DFT results

formula & space group & system & method & average electron effective mass [m0] \\
\hline
Sc2InN3 & Immm & -2.4% uniaxial strain along [100] & DFT-LDA & 0.38 \\
Cu$_{2}$ZnHfS$_{4}$ & #82 & +2% strain along [110], no Poisson relaxation & DFT (PBE) & 0.58 \\